{"formula": "Ge3N4", "case": "(0001) film, about 8 Å thick, with Sb for the outermost N", "xc": "HSE06@PBE", "theoretical direct band gap [eV]": 1.363}